PtPdNi4 (F-43m, No. 216)
functional: GGA-PBEsol
remark: doubtful
magnetization M: 0.52 μ_B/atom

Pt3Cd2Cu (P-3m1)
functional: r²SCAN
remark: without LO-TO splitting
highest-frequency Γ mode without LO–TO splitting: 236 cm⁻¹